A nanosheet of ordered Hf₀.₅Zr₀.₅STe₀.₂₅Se₀.₇₅ was studied in DFT (PBE), where its formation energy per atom equals -1.39 eV/atom. Pt6NiPdSi8 (Cm) was studied in r2SCAN+rVV10 (remark: doubtful: it includes the strain energy of another functional's geometry), where its formation energy per atom equals -0.65 eV/atom. hexagonal SnMn₃ (No. 194) was studied in PET-OMat-S (machine-learned potential), where its formation energy per atom equals 0.08 eV/atom. Within PET-OMat-S+D3(BJ) (machine-learned potential), monoclinic ordered CsGeCl₁.₅Br₁.₅ (No. 8) is found to have a formation energy per atom of -1.51 eV/atom. trigonal ordered In₀.₅Ga₀.₅P (No. 156) was studied in r2SCAN meta-GGA, where its formation energy per atom equals -0.40 eV/atom. Within PW91, ramsdellite MnO2 (Pnma) (remark: not the ground state; doubtful: it includes the strain energy of another functional's geometry) is found to have a formation energy per atom of -1.79 eV/atom. Measurements on it find a formation enthalpy of -520.1 kJ/mol (orthorhombic, 298 K). Within r2SCAN meta-GGA, GeSn3Si2N8 (Pm) (remark: doubtful: it includes the strain energy of another functional's geometry) is found to have a formation energy per atom of -0.30 eV/atom. Within DFT (PBEsol), orthorhombic ordered In₀.₅Ga₀.₅N (No. 26) (remark: doubtful: it includes the strain energy of another functional's geometry) is found to have a formation energy per atom of -0.29 eV/atom. Within PBE+D3(BJ), a sheet of Al2PCl (Pmn21) (1 layer) is found to have a formation energy per atom of -0.56 eV/atom. tetragonal ordered Sn₀.₅Si₀.₅C (No. 122) was studied in PET-OMat-S (machine-learned potential), where its formation energy per atom equals 0.28 eV/atom. LiMnAsO4 (Pnma) was studied in DFT (PBE) (remark: not the ground state), where its formation energy per atom equals -1.56 eV/atom. Within MACE-MPA-0 (machine-learned potential), cubic TaZr₃C₄ (No. 221) is found to have a formation energy per atom of -0.83 eV/atom.